DFT results

compound; symmetry; case; functional; remark; result
AgInTe2; R3m; neutral Ag-on-In antisite, 28-atom cell, from the pure elements; PBEsol; doubtful: it includes the strain energy of another functional's geometry; defect formation energy 0.94 eV
β-trilithium phosphate; -; Na incorporated on the Li sublattice (NaLi) (site 1 of 2), 1 out of 12; PBE; -; substitutional energy 0.73 eV